Computed values

1. Zn8S2Se3Te3 (Pm), -4.5% biaxial strain in the (001) plane, other dimensions held: Stillinger-Weber (force field) strain-induced change in total energy 79.84 meV/atom, mean in-plane stress σ∥ (positive = tensile) -13.31 GPa
2. Ti2PdNiSi4 (Pm), +1.2% uniaxial strain along [001]: PET-OMat-S (machine-learned potential) strain-induced change in total energy 0.577 meV/atom, uniaxial stress σ (positive in tension) 1.023 GPa
3. InGa3O6 (Cm), -3% uniaxial strain along [100]: PET-OMat-S+D3(BJ) (machine-learned potential) strain-induced change in total energy 4.470 meV/atom, uniaxial stress σ (positive in tension) -4.010 GPa
4. ordered Hf1.5Zr0.5NbN3 (P3m1), (0001) biaxial strain, ε = -3%: PET-MAD-S 1.6 (machine-learned potential) strain-induced change in total energy 18.29 meV/atom, mean in-plane stress σ∥ (positive = tensile) -8.251 GPa
5. Sn2Si6C7Ge (P3m1), (0001) biaxial strain, ε = +2.4%: PET-MAD-S 1.6 (machine-learned potential) strain-induced change in total energy 17.01 meV/atom, mean in-plane stress σ∥ (positive = tensile) 8.529 GPa
6. B27 iron monoboride, (001) biaxial strain, ε = -1.6%: PET-OMat-S (machine-learned potential) strain-induced change in total energy 5.824 meV/atom, mean in-plane stress σ∥ (positive = tensile) -7.501 GPa
7. HfTi3C2N2 (Pmm2), +3% uniaxial strain along [010], other dimensions held: GFN1-xTB (tight binding) strain-induced change in total energy 11.79 meV/atom, uniaxial stress σ (positive in tension) 10.98 GPa
8. CdZnS2 (P-4m2), +2% uniaxial strain along [110], other dimensions held: PET-OMat-S (machine-learned potential) strain-induced change in total energy 2.284 meV/atom, uniaxial stress σ (positive in tension) 1.558 GPa